| Formula | Symmetry | Case | Theory | Remark | Highest phonon wavenumber at q = 0 (without LO–TO splitting) [cm-1] |
|---|---|---|---|---|---|
| ordered Mg₀.₂Zn₀.₈S₀.₂Se₀.₈ | I4̄m2, No. 119 | -2% strain applied along the [001] axis | SevenNet-l3i5 (machine-learned potential) | without LO-TO splitting | 316 |